Computed values

The reaction Mo(MeCp)(CO)2(NO) → O* + C8H7MoNO2* (Mo(MeCp)(CO)2(NO) = dicarbonyl(methylcyclopentadienyl)(nitrosyl)molybdenum) at a full inhibitor layer of butanethiol (bound by BuSH → C4H9* + S* + ½ H2; 2.7 per nm²), less one molecule per cell, on clean W(110) (surface cell area 1.48 nm², p = 10 Pa) was studied in transition-state theory on rev-vdW-DF2//r2SCAN+rVV10 (remark: not checked against measurements; an upper limit; other bonds change too; with estimated vibrations), where its log10 of the net rate per site in s⁻¹, ignoring competing reactions (150 °C) equals 4.2, its log10 of the net rate per site in s⁻¹, ignoring competing reactions (250 °C) equals 4.2 and its log10 of the net rate per site in s⁻¹, ignoring competing reactions (350 °C) equals 4.1. Hf0.5Zr0.5O2 (polar orthorhombic Pca2₁) doped with Ga on 12.5% of the cation sublattice and charge-balanced by vacancies on 3.12% of O sites (coherently strained (111) film, 0% biaxial, disorder represented by one Hf14Zr14Ga4O62 quasirandom cell, single ferroelectric domain, 1-axis long, 3-axis parallel to the fluorite-referenced polarization) was studied in DFT (LDA) (remark: not checked against measurements), where its piezoelectric constant e33 equals -1.48 C/m², its piezoelectric constant e31 equals -1.15 C/m², its piezoelectric constant e32 equals -1.77 C/m², its piezoelectric constant e15 equals -0.07 C/m² and its piezoelectric constant e24 equals 0.73 C/m². the CH3CHCH2 adsorbate on the Hf/N-terminated HfN(100) facet was studied in detailed balance with unit sticking on optB88-vdW//rev-vdW-DF2 (remark: the same calculation in rev-vdW-DF2 missed its lab check on binding energies; the program warned about an electronic state), where its log10 of the desorption rate constant in s⁻¹ (200 °C) equals 5.4, its log10 of the desorption rate constant in s⁻¹ (300 °C) equals 7.4 and its log10 of the desorption rate constant in s⁻¹ (400 °C) equals 8.9. Within DFT (r2SCAN), an interstitial carbon atom in diamond-cubic Ge (space group Fd-3m) (overall spin moment 0 μB when the defect charge is 0, 1 μB when it is -1) (remark: the spin is unsure; this method missed its lab check) is found to have a transition level above valence band (0/-1) of 0.34 eV and a transition level below conduction band (0/-1) of 0.11 eV. dissociative electron attachment to gas-phase AuCl(N2) yielding Cl⁻ and Au(N2) was studied in CCSD(T)//ωB97X-D3(BJ) (remark: not checked against measurements; a ligand is only loosely held, with no true bond), where its thermochemical threshold energy at 0 K equals 0.52 eV. Hf0.5Zr0.5O2 (polar orthorhombic Pca2₁) doped with Nd on 18.8% of the cation sublattice and charge-balanced by vacancies on 4.69% of O sites (zero external stress, one Hf13Zr13Nd6O61 SQS supercell, one domain, index 1 for the long axis and 3 for the polar axis, pointing along P relative to fluorite) was studied in DFT (r2SCAN) (remark: not checked against measurements; the polar phase is strongly distorted), where its piezoelectric constant d33 equals 0.1 pm/V, its piezoelectric constant d31 equals 0.2 pm/V, its piezoelectric constant d32 equals -1.7 pm/V, its piezoelectric constant d15 equals 2.4 pm/V, its piezoelectric constant d24 equals 8.1 pm/V and its piezoelectric constant d33,f of a clamped film (along c) equals -0.42 pm/V. Within r2SCAN+rVV10//rev-vdW-DF2, cyclo[CH(SiH3)CHCHCHCH] adsorbed on Si-terminated NiSi2(111) (remark: the same calculation in rev-vdW-DF2 missed its lab check on binding energies) is found to have a harmonic free energy of adsorption at 10 Pa (200 °C) of -0.07 eV, a harmonic free energy of adsorption at 10 Pa (300 °C) of 0.22 eV and a harmonic free energy of adsorption at 10 Pa (400 °C) of 0.50 eV. Within CCSD(T)//ωB97X-D3(BJ), the gas-phase dissociative electron attachment e⁻ + InH2(SMe) → InH(SMe) + H⁻ (remark: not checked against measurements) is found to have a thermochemical threshold energy at 0 K of 2.27 eV. a-InGaZnO4:H_i (N = 168 atoms, sample 2, E_F − E_CBM = 0, with respect to ½H2) was studied in hybrid DFT (HSE06) (remark: a learned potential made the glass; the activation energy is too high, to judge by measurements), where its lowest formation energy plus long-range migration barrier (charge +1) equals 0.26 eV. a-In2O3:H_i (number of atoms: 180, sample index: 1) was studied in DD-PBE0 + transition-state theory with r2SCAN prefactors (remark: a learned potential made the glass; the activation energy is too high, to judge by measurements), where its log10 of the defect's diffusivity in cm²/s (charge +1, at 100 °C) equals -16.7, its log10 of the defect's diffusivity in cm²/s (charge +1, at 200 °C) equals -13.7, its log10 of the defect's diffusivity in cm²/s (charge +1, at 300 °C) equals -11.7 and its log10 of the defect's diffusivity in cm²/s (charge +1, at 400 °C) equals -10.2. Within PBE0-D3(BJ)//ωB97X-D3(BJ), the gas-phase dissociative ionization e⁻ + PbMe → Pb + CH3⁺ + 2 e⁻ (remark: not checked against measurements; an atom's spin-orbit lowering may be too small) is found to have a thermochemical threshold energy at 0 K of 11.58 eV. Within B2GP-PLYP-D3(BJ)//ωB97X-D3(BJ), the gas-phase dissociation LaEtCl2 → LaEtCl + Cl (remark: not checked against measurements) is found to have a bond dissociation energy at 0 K of 5.37 eV. the decomposition of adsorbed cyclo[CH2CH2CHCHCH] to adsorbed cyclopentadiene and adsorbed H on Ru(0001) was studied in optB88-vdW//rev-vdW-DF2 (remark: the same calculation in rev-vdW-DF2 missed its lab check), where its activation barrier from the adsorbed reactant equals 0.39 eV. Within r2SCAN+rVV10, (Li, Ta)-codoped w-AlN with Li on 4.17% and Ta on 4.17% of cation sites (unstressed single-domain crystal, disorder represented by a single Al44Li2Ta2N48 quasirandom cell) (remark: not checked against measurements) is found to have a piezoelectric constant e33 of 1.76 C/m², a piezoelectric constant e31 of -0.61 C/m², a piezoelectric constant e15 of -0.29 C/m² and a piezoelectric constant e31,f of a clamped film of -1.20 C/m². ZrNi2Al5 (space group I4/mmm) was studied in r2SCAN with spin–orbit coupling + Boltzmann transport (remark: the same calculation in r2SCAN missed its lab check), where its phonon-limited resistivity at 673 K (along a) equals 27.0 μΩ cm, its phonon-limited resistivity at 673 K (along c) equals 61.8 μΩ cm and its phonon-limited resistivity at 673 K (averaged over directions) equals 33.2 μΩ cm. The reaction N-[C4H8O]* + Hf(NEtMe)4 → N-Hf(NEtMe)3* + [C4H8O]NEtMe* (Hf(NEtMe)4 = tetrakis(ethylmethylamido)hafnium) at a full inhibitor layer of butanal (bound by butanal → C4H8O*; 0.9 per nm²) on NH2/NH-terminated amorphous Si3N4 (4.3 NH2/nm², 4.3 NH/nm²) (A = 1.16 nm² per cell) was studied in HSE06-D3(BJ)//r2SCAN+rVV10 (remark: not checked against measurements; its edge-sharing tetrahedra may be unusually reactive; one patch of a glass that a learned potential made; the slab has a lower form), where its reaction energy (from the separated reactants to the adsorbed products) equals -0.23 eV. Within BEEF-vdW on rescaled rev-vdW-DF2 geometries, O substituting for one Si atom at a depth of 4.4 Å in Si-terminated tetragonal WSi2(112) (relaxed O position: off-site) (remark: the same calculation in rev-vdW-DF2 missed its lab check on pure metals) is found to have a substitution energy (O taken from gaseous H2O minus H2, Si returned to solid Si) of 3.58 eV. K2Hg7 (space group P-3m1) (r2SCAN lattice parameters and atomic positions) was studied in hybrid DFT (HSE06), where its mean Fermi velocity equals 8.86 ×10⁵ m/s. the reaction Ir(MeCp)(cod)* → Ir(cyclo[C(CH2)CHCHCHCH])(cod)* + H* on Ir(111) (cod: 1,5-cyclooctadiene) was studied in harmonic transition-state theory on RPBE//rev-vdW-DF2 (remark: the reactant is unbound in this method, so this means little), where its log10 of the forward rate constant in s⁻¹ (200 °C) equals 6.7, its log10 of the forward rate constant in s⁻¹ (300 °C) equals 7.8 and its log10 of the forward rate constant in s⁻¹ (400 °C) equals 8.6. Within ωB97M-V//r2SCAN+rVV10, the etch reaction ZnO(s) + 2 CH3SH(g) → Zn(SCH3)2(g) + H2O(g) of solid ZnO (space group P63mc) (remark: only r2SCAN+rVV10 has a lab check's verdict) is found to have an overall reaction energy per atom removed of 1.02 eV. single Re atom on defective monolayer h-BN (divacancy, free-standing) was studied in rev-vdW-DF2 on r2SCAN+rVV10 geometries (remark: not checked against measurements; assumes that the spin changes freely; leaving the opening costs more), where its barrier to pass through the sheet from where it lands equals 1.14 eV. a slab model of the monoclinic Hf0.5Zr0.5O2 (111) surface (P21/c, free-standing, 5 cation layers) (Hf and Zr occupying alternate planes, O adatoms in a peroxide configuration, 1 per side per 49 Å² surface cell) was studied in one-shot HSE06 on r2SCAN+rVV10 orbitals and geometries (remark: this method missed its lab check; the k-mesh can miss a band edge), where its ionisation energy (from the bulk band edge, face with the higher vacuum level) equals 8.29 eV and its ionisation energy (from the bulk band edge, face with the lower vacuum level) equals 8.21 eV. (Gd, Ta) co-doped monoclinic ZrO2 (P21/c) with 12.5% Gd and 12.5% Ta on the cation sites (zero stress, one Zr24Gd4Ta4O64 special quasirandom structure (SQS)) was studied in r2SCAN+rVV10 (remark: not checked against measurements), where its shortest edge of the pseudocubic cell equals 5.138 Å, its middle edge of the pseudocubic cell equals 5.265 Å and its longest edge of the pseudocubic cell equals 5.281 Å. The etch step (*Ge)GeCl3 → *GeCl + GeCl2(g) (GeCl2 leaving; once the site has reacted with 2 Cl2) on Si0.5Ge0.5(100)-(2×1) with its dimer atoms each bearing one Cl (Ge site starting with three Ge–Cl bonds (2.17, 2.17, 2.18 Å) and one Ge–Ge bond (2.57 Å), 1.22 nm² periodic cell) was studied in rev-vdW-DF2//r2SCAN+rVV10 (remark: r2SCAN+rVV10 missed its lab check on desorption; includes the strain of a crowded layer; one random arrangement of the alloy), where its reaction energy (to the separated products) equals -0.03 eV and its desorption energy of the gaseous product equals 0.45 eV. the aqueous half-reaction [Ir(OH)6]²⁻ + H⁺ + e⁻ ⇌ [Ir(OH)5(H2O)]²⁻ was studied in ωB97M-V/SMD//B3LYP-D4 with 12 explicit outer waters (remark: the method's mean absolute error on like measurements is 0.19 V), where its standard reduction potential vs SHE equals 0.65 V. Within ωB97M-V/SMD//B3LYP-D4, aqueous hydrolysis of the Si–O bond in the Hf silicate model cluster Si(OH)3-OHf(OH)3 with the assistance of H3PO4 (associative attack at 1 molar etchant, with 3 more water molecules included explicitly) (remark: this method missed its lab check; includes the metal's uptake of water; the metal may hold too few waters; forms with a further bridge, which can be much lower, were left out) is found to have an electronic energy of the reactant complex relative to the separated reactants of -171.5 kJ/mol, an electronic energy of the first transition state relative to the separated reactants (Si-O forms and H transfer) of -88.0 kJ/mol, an electronic energy of the first intermediate relative to the separated reactants (adduct) of -90.3 kJ/mol, an electronic energy of the second transition state relative to the separated reactants (H transfer) of -78.7 kJ/mol, an electronic energy of the second intermediate relative to the separated reactants (adduct) of -106.2 kJ/mol and an electronic energy of the third transition state relative to the separated reactants (Si-O breaks) of -94.1 kJ/mol. Within PBE0-D3(BJ)//ωB97X-D3(BJ), dissociative electron attachment to gas-phase SbFCl2 yielding F⁻ and SbCl2 (remark: not checked against measurements) is found to have a thermochemical threshold energy at 0 K of 1.26 eV. Within r2SCAN+rVV10, GeH4 adsorbed on bare NiSi(010), in the setting Pnma, whose b is the shortest axis (coverage 0.89 per nm², intact) (remark: partly dissociated, with a bond stretched by over 18%; the thin slab distorts; the surface is metastable, as it has a lower form; at best metastable, as a reacted form is lower in r2SCAN+rVV10) is found to have a deformation energy of the surface of 0.55 eV, a deformation energy of the adsorbate of 1.67 eV, an interaction energy of the deformed adsorbate and surface of -3.05 eV, a nonlocal dispersion term of the adsorption energy of -0.25 eV, a zero-point energy change on adsorption of -0.01 eV and a highest harmonic wavenumber of the adsorbate of 2117 cm-1. An O atom (bonded to 1 In, 1 Ga and 1 Zn; 2.94 Å from the defect) at an O vacancy holding two H (charge +2; as one H on metal and a hydroxyl; the missing O was bonded to 2 In, 1 Ga and 1 Zn; nearest metals Ga at 1.7 Å, In at 2.2 Å, Zn at 2.6 Å, In at 2.7 Å and Ga at 3.7 Å) in amorphous 1:3:2 indium-gallium-zinc oxide was studied in DFT (r2SCAN) (remark: such values missed their lab check; a learned potential made the glass), where its quadrupole coupling C_Q of ¹⁷O equals 4.72 MHz and its field-gradient asymmetry η equals 0.37. the aqueous reaction HF + [BF3(OH)]⁻ → [BF4]⁻ + H2O (undissociated molecules at 1 mol/L in pure water, no explicit solvent) was studied in LC-ωPBE-D3(BJ)/SMD//B3LYP-D4 (remark: ωB97M-V favors borates' fluorination far too much, to judge by measurements; the continuum hydrates HF too weakly), where its Gibbs energy of reaction at 25 °C equals -48.9 kJ/mol. V_O with added H near the a-HfO2/a-In2O3 interface (a-HfO2 side of interface 1, d = 1.0 Å) was studied in TASK (remark: one site in one model; shallow levels aren't counted; the passivant doesn't stay bonded at the defect; a nearby site is lower; a lower state of another sort isn't counted; its depth differs with its charge), where its stable charge with the Fermi level at the VBM of amorphous In2O3 equals 3 e and its stable charge with the Fermi level at the CBM of amorphous In2O3 equals 1 e. Within DFT (r2SCAN), a complex of substitutional fluorine on the oxygen site and a silicon vacancy defect in α-quartz SiO2 (space group P3_221) (q = -3) is found to have a Bader charge of O (one atom 0.8 Å from the defect's centre) of -1.61 e, a Bader charge of Si (mean over 2 atoms 1.7 Å from the defect's centre) of 3.22 e, a Bader charge of O (one atom 2.0 Å from the defect's centre) of -1.60 e, a Bader charge of O (one atom 2.5 Å from the defect's centre) of -1.60 e, a Bader charge of O (one atom 2.6 Å from the defect's centre) of -1.62 e and a Bader charge of O (one atom 2.9 Å from the defect's centre) of -1.62 e.